Relaxed structures from a DFT study of Au on Ge's site at the 30° Shockley partial in Ge (Fd-3m)

They can include metastable forms and reference structures, such as a clean host or a free molecule. Learned potentials proposed many of the starting structures, and made any amorphous part.

The defect in the dipole's cell (AuGe575), relaxed in r2SCAN:
576
Lattice="21.4749 -19.7064 0.976 20.3655 19.7064 -0.8394 0 0 16.0607" pbc="T T T"
Ge 12.511 9.429 -0.347
Ge 28.773 10.246 -0.274
Ge 17.222 6.149 -0.168
Ge 26.498 6.955 -0.179
Ge 19.521 9.421 -0.157
Ge 26.472 9.407 -0.196
Ge 14.848 10.248 -0.228
Ge 21.842 10.234 -0.151
Ge 14.866 12.722 -0.213
Ge 17.279 3.689 -0.095
Ge 24.251 3.682 -0.071
Ge 24.19 6.137 -0.133
Ge 19.544 6.961 -0.137
Ge 21.847 12.694 -0.124
Ge 17.207 13.531 -0.138
Ge 24.163 13.512 -0.15
Ge 17.261 15.996 -0.06
Ge 24.202 15.97 -0.083
Ge 21.945 2.86 -0.05
Ge 19.608 16.811 -0.036
Ge 19.747 -0.416 0.088
Ge 15.199 0.406 0.073
Ge 22.048 0.403 0.069
Ge 12.935 -0.43 0.153
Ge 12.969 -2.902 0.286
Ge 26.892 -2.872 0.267
Ge 29.308 -6.974 0.416
Ge 31.614 -3.642 0.418
Ge 10.746 -6.305 0.461
Ge 31.63 -6.12 0.509
Ge 10.739 -3.897 0.457
Ge 8.409 -7.028 0.584
Ge 6.139 -2.896 0.696
Ge 33.91 -2.732 0.678
Ge 6.206 -0.41 0.871
Ge 3.95 0.428 0.971
Ge 41.292 -0.424 1.115
Ge 39.006 0.415 1.164
Ge 4.236 2.886 1.202
Ge 6.604 3.687 1.278
Au 34.279 -0.384 1.376
Ge 6.65 6.155 1.367
Ge 34.572 3.737 1.512
Ge 34.583 6.181 1.548
Ge 8.998 6.943 1.576
Ge 11.344 10.282 1.63
Ge 11.436 2.811 1.75
Ge 13.711 6.14 1.74
Ge 29.967 6.996 1.687
Ge 29.946 9.438 1.701
Ge 9.602 -0.654 1.79
Ge 32.297 2.866 1.78
Ge 13.755 3.674 1.828
Ge 27.673 6.144 1.816
Ge 16.038 6.966 1.821
Ge 16.023 9.432 1.793
Ge 18.353 10.244 1.845
Ge 25.313 10.224 1.818
Ge 25.311 12.675 1.839
Ge 18.459 2.864 1.937
Ge 25.425 2.861 1.938
Ge 20.772 3.68 1.945
Ge 27.723 3.687 1.881
Ge 20.712 6.138 1.88
Ge 23.026 6.953 1.874
Ge 23 9.409 1.854
Ge 18.364 12.707 1.871
Ge 20.693 13.52 1.89
Ge 23.07 16.805 1.947
Ge 25.561 0.403 2.032
Ge 20.745 15.981 1.965
Ge 16.287 -0.42 2.133
Ge 23.257 -0.419 2.066
Ge 30.116 -0.399 2.073
Ge 11.75 0.384 2.132
Ge 18.587 0.408 2.093
Ge 18.769 -16.817 2.194
Ge 21.089 -15.986 2.174
Ge 21.067 -3.691 2.209
Ge 16.42 -2.877 2.225
Ge 23.381 -2.875 2.214
Ge 21.142 -13.527 2.253
Ge 16.523 -12.696 2.312
Ge 23.467 -12.71 2.265
Ge 16.524 -10.244 2.337
Ge 23.482 -10.248 2.298
Ge 18.836 -9.423 2.296
Ge 25.809 -9.437 2.342
Ge 18.812 -6.967 2.281
Ge 25.796 -6.973 2.322
Ge 14.172 -6.168 2.349
Ge 21.125 -6.149 2.269
Ge 14.127 -3.713 2.291
Ge 28.081 -3.691 2.319
Ge 28.123 -6.156 2.399
Ge 9.581 -3.011 2.431
Ge 30.396 -2.834 2.374
Ge 30.492 -10.276 2.504
Ge 11.897 -9.466 2.462
Ge 11.881 -7.027 2.481
Ge 32.833 -6.936 2.551
Ge 7.253 -6.221 2.609
Ge 7.276 -3.781 2.649
Ge 32.3 0.505 2.585
Ge 35.165 -6.09 2.73
Ge 35.163 -3.585 2.727
Ge 7.581 0.376 2.795
Ge 37.55 -2.853 2.907
Ge 2.835 -0.428 2.972
Ge 0.554 0.418 3.033
Ge 37.785 -0.386 3.132
Ge 35.553 0.594 3.282
Ge 7.804 2.824 3.268
Ge 35.722 3.006 3.525
Ge 10.178 6.083 3.619
Ge 33.434 7.001 3.577
Ge 10.175 3.586 3.683
Ge 31.119 3.85 3.711
Ge 31.102 6.263 3.703
Ge 12.511 6.945 3.719
Ge 12.511 9.432 3.666
Ge 28.79 10.229 3.737
Ge 17.216 6.143 3.846
Ge 26.509 6.96 3.829
Ge 26.479 9.413 3.815
Ge 14.841 10.271 3.776
Ge 14.849 12.754 3.781
Ge 14.95 2.855 3.881
Ge 28.88 2.874 3.891
Ge 17.272 3.681 3.921
Ge 24.258 3.678 3.94
Ge 24.201 6.136 3.879
Ge 19.539 6.958 3.877
Ge 19.52 9.419 3.854
Ge 21.842 10.235 3.862
Ge 21.854 12.696 3.886
Ge 17.195 13.544 3.87
Ge 24.175 13.512 3.861
Ge 17.236 16.011 3.938
Ge 24.224 15.973 3.925
Ge 28.903 0.402 4.035
Ge 21.953 2.861 3.963
Ge 19.585 16.816 3.978
Ge 19.796 -0.414 4.09
Ge 26.636 -0.421 4.1
Ge 15.075 0.402 4.12
Ge 22.095 0.405 4.07
Ge 22.223 -16.817 4.173
Ge 24.561 -15.987 4.193
Ge 17.669 -15.941 4.235
Ge 17.593 -3.697 4.233
Ge 24.558 -3.696 4.247
Ge 19.896 -2.871 4.206
Ge 12.769 -0.456 4.23
Ge 17.688 -13.496 4.302
Ge 24.623 -13.525 4.277
Ge 19.999 -12.686 4.27
Ge 26.962 -12.714 4.34
Ge 20.001 -10.232 4.301
Ge 22.319 -9.421 4.302
Ge 15.344 -6.976 4.344
Ge 22.294 -6.964 4.287
Ge 17.65 -6.152 4.29
Ge 24.615 -6.155 4.314
Ge 12.97 -2.905 4.307
Ge 26.873 -2.87 4.285
Ge 13.068 -10.273 4.438
Ge 26.988 -10.243 4.365
Ge 15.367 -9.427 4.355
Ge 29.336 -6.943 4.434
Ge 29.327 -9.428 4.484
Ge 10.699 -6.177 4.484
Ge 31.672 -6.075 4.524
Ge 10.683 -3.714 4.488
Ge 31.684 -3.576 4.452
Ge 8.406 -7.028 4.599
Ge 6.184 -2.928 4.7
Ge 34.077 -2.8 4.807
Ge 6.405 -0.46 4.816
Ge 4.104 0.407 4.932
Ge 41.205 -0.419 5.147
Ge 32.281 0.653 5.092
Ge 38.907 0.425 5.207
Ge 4.259 2.876 5.204
Ge 34.453 -0.371 5.27
Ge 6.619 3.68 5.272
Ge 6.661 6.151 5.371
Ge 34.576 3.825 5.54
Ge 34.585 6.247 5.584
Ge 9.005 6.942 5.585
Ge 11.345 10.28 5.645
Ge 32.285 3.017 5.664
Ge 29.96 7.003 5.749
Ge 29.945 9.442 5.741
Ge 11.406 2.793 5.779
Ge 13.739 3.655 5.848
Ge 13.701 6.128 5.758
Ge 27.664 6.152 5.837
Ge 16.03 6.962 5.831
Ge 16.018 9.432 5.796
Ge 25.313 10.22 5.833
Ge 18.464 2.864 5.948
Ge 27.711 3.697 5.888
Ge 20.715 6.138 5.891
Ge 23.029 6.952 5.883
Ge 23 9.407 5.866
Ge 18.351 10.242 5.853
Ge 18.366 12.707 5.871
Ge 25.306 12.67 5.859
Ge 20.697 13.52 5.897
Ge 23.08 16.807 5.948
Ge 30.231 -0.371 5.994
Ge 25.416 2.864 5.962
Ge 20.775 3.681 5.956
Ge 20.751 15.981 5.963
Ge 16.325 -0.422 6.098
Ge 23.221 -0.419 6.118
Ge 18.615 0.409 6.074
Ge 25.511 0.407 6.1
Ge 18.756 -16.813 6.227
Ge 21.082 -15.985 6.197
Ge 21.064 -3.69 6.229
Ge 16.424 -2.878 6.231
Ge 23.375 -2.874 6.234
Ge 21.136 -13.524 6.271
Ge 16.535 -12.676 6.328
Ge 23.462 -12.703 6.284
Ge 23.483 -10.24 6.314
Ge 18.84 -9.415 6.315
Ge 18.811 -6.962 6.303
Ge 25.805 -6.961 6.337
Ge 21.124 -6.146 6.289
Ge 14.133 -3.716 6.312
Ge 28.1 -3.665 6.328
Ge 11.58 0.357 6.254
Ge 16.529 -10.229 6.356
Ge 25.814 -9.426 6.36
Ge 11.885 -7.032 6.444
Ge 14.177 -6.171 6.356
Ge 28.136 -6.136 6.411
Ge 30.433 -2.809 6.394
Ge 30.495 -10.277 6.519
Ge 11.898 -9.469 6.45
Ge 32.835 -6.938 6.574
Ge 7.247 -6.228 6.629
Ge 9.55 -3.004 6.579
Ge 7.255 -3.791 6.697
Ge 35.177 -6.134 6.776
Ge 35.21 -3.658 6.844
Ge 37.577 -2.872 6.949
Ge 2.896 -0.424 6.918
Ge 7.402 0.412 6.915
Ge 0.605 0.417 6.988
Ge 37.748 -0.405 7.224
Ge 9.536 -0.65 7.25
Ge 7.769 2.846 7.3
Ge 35.449 0.455 7.377
Ge 35.662 2.919 7.506
Ge 10.169 6.086 7.638
Ge 33.427 7.03 7.613
Ge 10.157 3.592 7.703
Ge 31.156 3.719 7.742
Ge 31.135 6.176 7.728
Ge 12.506 6.943 7.734
Ge 12.513 9.427 7.68
Ge 26.497 6.958 7.849
Ge 26.472 9.409 7.833
Ge 14.85 10.244 7.795
Ge 28.774 10.245 7.754
Ge 14.873 12.716 7.808
Ge 14.966 2.854 7.892
Ge 28.87 2.895 7.9
Ge 17.28 3.689 7.931
Ge 17.222 6.149 7.855
Ge 24.189 6.139 7.897
Ge 19.545 6.961 7.889
Ge 19.521 9.421 7.866
Ge 21.843 10.234 7.876
Ge 21.847 12.694 7.9
Ge 17.215 13.521 7.885
Ge 24.165 13.51 7.877
Ge 24.203 15.969 7.942
Ge 29.054 0.445 8.001
Ge 21.943 2.861 7.981
Ge 24.248 3.684 7.959
Ge 17.276 15.983 7.959
Ge 19.618 16.808 7.991
Ge 19.744 -0.415 8.12
Ge 26.753 -0.41 8.086
Ge 15.201 0.405 8.103
Ge 22.043 0.405 8.102
Ge 22.239 -16.818 8.18
Ge 24.576 -15.991 8.196
Ge 19.886 -2.87 8.223
Ge 12.937 -0.431 8.183
Ge 17.619 -15.978 8.256
Ge 17.665 -13.52 8.322
Ge 24.63 -13.528 8.284
Ge 19.983 -12.703 8.288
Ge 26.969 -12.722 8.349
Ge 19.996 -10.243 8.317
Ge 22.316 -9.425 8.319
Ge 22.299 -6.964 8.302
Ge 17.639 -6.148 8.308
Ge 24.621 -6.15 8.328
Ge 17.583 -3.692 8.251
Ge 24.566 -3.688 8.259
Ge 12.969 -2.903 8.316
Ge 26.889 -2.865 8.298
Ge 26.99 -10.25 8.377
Ge 15.361 -9.426 8.375
Ge 15.333 -6.976 8.364
Ge 13.047 -10.234 8.466
Ge 29.326 -9.432 8.498
Ge 29.329 -6.947 8.45
Ge 10.748 -6.308 8.493
Ge 31.664 -6.088 8.546
Ge 10.74 -3.9 8.488
Ge 31.665 -3.592 8.486
Ge 8.41 -7.028 8.613
Ge 6.14 -2.899 8.723
Ge 34.04 -2.826 8.869
Ge 6.212 -0.412 8.891
Ge 3.958 0.428 8.987
Ge 41.305 -0.426 9.128
Ge 39.023 0.418 9.183
Ge 4.239 2.885 9.23
Ge 6.606 3.687 9.306
Ge 34.274 -0.387 9.39
Ge 6.652 6.155 9.396
Ge 34.571 3.766 9.558
Ge 34.586 6.205 9.591
Ge 8.999 6.941 9.605
Ge 29.957 7.015 9.73
Ge 29.942 9.451 9.74
Ge 11.347 10.271 9.66
Ge 9.601 -0.655 9.818
Ge 11.436 2.81 9.779
Ge 32.266 2.993 9.786
Ge 13.712 6.137 9.768
Ge 16.04 6.96 9.847
Ge 16.027 9.423 9.817
Ge 25.313 10.224 9.849
Ge 13.755 3.671 9.857
Ge 27.714 3.7 9.914
Ge 20.711 6.141 9.91
Ge 27.666 6.154 9.851
Ge 23.026 6.955 9.904
Ge 22.999 9.411 9.884
Ge 18.356 10.237 9.871
Ge 18.371 12.698 9.896
Ge 25.31 12.676 9.869
Ge 20.698 13.515 9.918
Ge 18.458 2.866 9.967
Ge 25.42 2.866 9.971
Ge 20.772 3.683 9.976
Ge 20.752 15.975 9.992
Ge 23.076 16.803 9.974
Ge 23.25 -0.417 10.102
Ge 30.1 -0.391 10.082
Ge 18.587 0.411 10.125
Ge 25.549 0.409 10.071
Ge 18.771 -16.817 10.229
Ge 21.092 -15.987 10.203
Ge 21.064 -3.69 10.239
Ge 23.375 -2.873 10.243
Ge 16.287 -0.418 10.166
Ge 11.749 0.383 10.162
Ge 21.142 -13.527 10.283
Ge 16.528 -12.688 10.348
Ge 23.468 -12.709 10.295
Ge 23.483 -10.246 10.328
Ge 18.837 -9.421 10.327
Ge 18.812 -6.965 10.312
Ge 21.124 -6.147 10.3
Ge 14.127 -3.711 10.323
Ge 28.084 -3.68 10.347
Ge 16.42 -2.875 10.257
Ge 16.526 -10.238 10.37
Ge 25.812 -9.433 10.373
Ge 25.799 -6.968 10.352
Ge 14.172 -6.165 10.382
Ge 28.127 -6.147 10.43
Ge 30.406 -2.823 10.424
Ge 32.259 0.633 10.421
Ge 30.494 -10.279 10.535
Ge 11.895 -9.459 10.506
Ge 11.88 -7.021 10.519
Ge 9.58 -3.012 10.46
Ge 32.842 -6.949 10.588
Ge 7.254 -6.223 10.64
Ge 7.275 -3.782 10.68
Ge 35.191 -6.162 10.785
Ge 7.578 0.373 10.823
Ge 35.237 -3.695 10.853
Ge 37.61 -2.898 10.954
Ge 2.857 -0.43 10.988
Ge 0.583 0.415 11.043
Ge 37.91 -0.44 11.179
Ge 35.65 0.384 11.314
Ge 7.803 2.821 11.297
Ge 35.707 2.87 11.505
Ge 10.177 6.079 11.649
Ge 33.439 6.995 11.626
Ge 10.174 3.582 11.712
Ge 31.098 6.28 11.745
Ge 12.511 6.937 11.748
Ge 12.513 9.421 11.698
Ge 31.112 3.872 11.763
Ge 26.476 9.417 11.85
Ge 14.851 10.236 11.811
Ge 28.788 10.232 11.778
Ge 14.871 12.704 11.829
Ge 14.949 2.856 11.912
Ge 28.877 2.886 11.919
Ge 17.215 6.144 11.877
Ge 24.199 6.139 11.912
Ge 19.539 6.959 11.908
Ge 26.507 6.965 11.866
Ge 19.52 9.42 11.886
Ge 21.842 10.235 11.894
Ge 21.854 12.696 11.918
Ge 17.21 13.512 11.906
Ge 24.175 13.512 11.893
Ge 21.953 2.863 11.996
Ge 17.272 3.683 11.952
Ge 24.258 3.682 11.976
Ge 17.263 15.971 11.992
Ge 24.224 15.973 11.957
Ge 19.604 16.803 12.012
Ge 19.794 -0.412 12.124
Ge 26.65 -0.415 12.126
Ge 22.094 0.407 12.106
Ge 28.921 0.415 12.065
Ge 22.229 -16.819 12.201
Ge 24.565 -15.988 12.222
Ge 19.895 -2.87 12.237
Ge 15.074 0.403 12.152
Ge 17.64 -15.986 12.263
Ge 17.674 -13.528 12.333
Ge 24.624 -13.526 12.306
Ge 19.988 -12.705 12.3
Ge 19.994 -10.246 12.331
Ge 22.313 -9.429 12.332
Ge 22.291 -6.969 12.316
Ge 17.65 -6.151 12.321
Ge 24.612 -6.157 12.342
Ge 17.593 -3.696 12.264
Ge 24.553 -3.697 12.272
Ge 12.969 -2.903 12.339
Ge 26.865 -2.868 12.311
Ge 12.766 -0.455 12.261
Ge 26.963 -12.716 12.369
Ge 26.988 -10.246 12.394
Ge 15.368 -9.426 12.389
Ge 15.344 -6.975 12.376
Ge 13.071 -10.275 12.478
Ge 29.326 -9.433 12.513
Ge 29.334 -6.949 12.463
Ge 10.697 -6.172 12.519
Ge 10.68 -3.709 12.521
Ge 31.688 -3.6 12.49
Ge 8.404 -7.025 12.635
Ge 31.672 -6.094 12.556
Ge 6.184 -2.928 12.732
Ge 6.405 -0.46 12.848
Ge 34.083 -2.853 12.856
Ge 4.103 0.405 12.965
Ge 32.353 0.609 12.996
Ge 41.277 -0.433 13.166
Ge 39.012 0.414 13.219
Ge 4.259 2.874 13.235
Ge 34.51 -0.439 13.321
Ge 6.619 3.676 13.302
Ge 6.659 6.147 13.401
Ge 34.608 3.732 13.556
Ge 34.602 6.18 13.606
Ge 9.003 6.937 13.615
Ge 32.303 2.964 13.67
Ge 11.344 10.27 13.674
Ge 11.405 2.793 13.811
Ge 13.7 6.127 13.791
Ge 29.965 6.995 13.798
Ge 16.021 9.424 13.838
Ge 29.946 9.438 13.781
Ge 13.737 3.655 13.88
Ge 27.718 3.697 13.925
Ge 20.713 6.14 13.924
Ge 27.666 6.151 13.871
Ge 16.031 6.956 13.868
Ge 23.027 6.954 13.916
Ge 22.998 9.409 13.899
Ge 18.353 10.237 13.891
Ge 25.31 10.221 13.867
Ge 18.37 12.701 13.917
Ge 25.304 12.672 13.892
Ge 20.699 13.517 13.933
Ge 30.285 -0.377 13.989
Ge 18.463 2.866 13.98
Ge 25.423 2.863 13.995
Ge 20.775 3.682 13.989
Ge 20.756 15.978 14.006
Ge 23.083 16.807 13.984
Ge 16.324 -0.42 14.13
Ge 23.233 -0.418 14.148
Ge 18.613 0.41 14.106
Ge 25.529 0.406 14.133
Ge 21.086 -15.985 14.224
Ge 18.767 -16.821 14.251
Ge 21.139 -13.527 14.3
Ge 23.463 -12.705 14.313
Ge 23.481 -10.243 14.343
Ge 18.838 -9.423 14.345
Ge 18.81 -6.967 14.332
Ge 21.123 -6.149 14.318
Ge 14.133 -3.715 14.343
Ge 21.064 -3.691 14.258
Ge 28.084 -3.671 14.345
Ge 16.424 -2.877 14.263
Ge 23.376 -2.875 14.263
Ge 11.576 0.358 14.286
Ge 16.534 -12.693 14.357
Ge 16.527 -10.242 14.385
Ge 25.811 -9.431 14.389
Ge 25.802 -6.965 14.364
Ge 14.177 -6.17 14.388
Ge 28.131 -6.143 14.438
Ge 30.411 -2.825 14.409
Ge 30.492 -10.284 14.549
Ge 11.897 -9.469 14.484
Ge 11.884 -7.03 14.476
Ge 32.831 -6.952 14.608
Ge 9.547 -3 14.611
Ge 7.244 -6.225 14.663
Ge 7.253 -3.788 14.731
Ge 35.182 -6.169 14.8
Ge 35.199 -3.709 14.885
Ge 37.578 -2.893 14.973
Ge 2.901 -0.424 14.96
Ge 0.612 0.413 15.035
Ge 7.396 0.413 14.951
Ge 37.854 -0.428 15.191
Ge 9.532 -0.648 15.285
Ge 7.767 2.846 15.332
Ge 35.574 0.313 15.446
Ge 35.678 2.817 15.539
Ge 33.438 7.002 15.626
Ge 10.155 3.593 15.735
Ge 10.168 6.087 15.67
Ge 31.196 3.648 15.787
Ge 31.155 6.124 15.758
Ge 12.505 6.944 15.766
Ge 14.964 2.855 15.924
Ge 28.888 2.882 15.929
Ge 29.106 0.435 16.026
Ge 26.788 -0.416 16.111
Ge 22.237 -16.821 16.212
Ge 24.573 -15.995 16.227
Ge 17.609 -15.997 16.28
Ge 24.626 -13.534 16.314
Ge 19.982 -12.71 16.318
Ge 19.995 -10.249 16.347
Ge 22.315 -9.428 16.349
Ge 22.298 -6.967 16.331
Ge 17.639 -6.151 16.337
Ge 17.584 -3.694 16.28
Ge 24.568 -3.69 16.288
Ge 19.888 -2.872 16.253
Ge 17.665 -13.536 16.351
Ge 26.964 -12.733 16.378
Ge 26.98 -10.263 16.407
Ge 15.361 -9.432 16.402
Ge 15.332 -6.98 16.392
Ge 24.622 -6.152 16.357
Ge 13.052 -10.255 16.486
Ge 29.312 -9.451 16.526
